Computed values

| crystal | space group | system | method | remark | result |
|---|---|---|---|---|---|
| SnCd2SiAs4 | I-4 | - | r2SCAN+rVV10 and r2SCAN | signs depend on the cell's orientation | piezoelectric strain coefficient (d14) 3.5 pC/N; piezoelectric strain coefficient (d15) -0.3 pC/N; piezoelectric strain coefficient (d31) -0.8 pC/N; piezoelectric strain coefficient (d36) -1.6 pC/N |
| SnHfBa2O6 | Fm-3m | - | r²SCAN | - | mean phonon frequency (Ba) 107 cm-1; mean phonon frequency (Hf) 168 cm-1; mean phonon frequency (Sn) 223 cm-1; mean phonon frequency (O) 388 cm-1 |
| Mn3Al2Ge | Cmmm | - | GGA-PBEsol | - | plasma energy (carriers by spin, each) 2.5 eV; states at Fermi level (carriers by spin, each) 0.34 per eV per atom; electron phonon coupling lambda (carriers by spin, each) 0.55; transport electron phonon coupling (carriers by spin, each) 0.54 |
| AlLiSi4O10 | P2/c | - | r²SCAN | - | strongest infrared line 1066 cm-1; strongest infrared line's intensity 2533 km/mol; total infrared intensity 12351 km/mol; highest polar longitudinal frequency 1280 cm-1 |
| Zn3MgS4 | Pm | mobile holes (h⁺) | r2SCAN with spin–orbit coupling | - | highest power factor over relaxation time (300 K) 12 ×10¹⁰ W/(m K² s); highest power factor over relaxation time (600 K) 35 ×10¹⁰ W/(m K² s); highest power factor over relaxation time (900 K) 57 ×10¹⁰ W/(m K² s) |
| GaZn2AgO4 | I-42m | temperature: 300 K | r²SCAN | - | frequency below which heat is carried (50%) 90 cm-1; frequency below which heat is carried (90%) 188 cm-1 |
| kagome-staircase nickel orthovanadate | - | 2p core orbital of vanadium, reference: vanadium, in space group 229 | r²SCAN | - | binding energy from the valence band top 514.55 eV; binding energy shift 2.45 eV; initial state part of the shift 1.10 eV; screening part of the shift 1.36 eV |
| CuYSrS3 | Cmcm | - | r²SCAN | - | strongest infrared line 206 cm-1; strongest infrared line's intensity 808 km/mol; total infrared intensity 2215 km/mol; highest polar longitudinal frequency 321 cm-1 |
| α-cadmium chromate | - | temperature: 300 K | r²SCAN | - | cubic forces at classical thermal displacements percent of harmonic 14; four phonon percent of heat carrying phonons scattering 18; tunnelling percent of conductivity 6 |
| cubic barium chloride | Fm-3m | mobile holes (h⁺) | HSE06 with spin–orbit coupling | - | Seebeck coefficient at 300 K (doping 1e+18 per cm³) 721 μV/K; Seebeck coefficient at 300 K (doping 1e+19 per cm³) 523 μV/K; Seebeck coefficient at 300 K (doping 1e+20 per cm³) 329 μV/K; Seebeck coefficient at 300 K (doping 1e+21 per cm³) 167 μV/K |
| Mn2Na3SbO6 | C2/m | - | r2SCAN+U and HSE06 | - | highest polar longitudinal frequency 628 cm-1 |
| vanadium pentoxide (V2O5) | Fdd2 | n-type conduction | r2SCAN with spin–orbit coupling | - | Seebeck coefficient at 900 K (doping 1e+18 per cm³) -794 μV/K; Seebeck coefficient at 900 K (doping 1e+19 per cm³) -596 μV/K; Seebeck coefficient at 900 K (doping 1e+20 per cm³) -397 μV/K; Seebeck coefficient at 900 K (doping 1e+21 per cm³) -199 μV/K |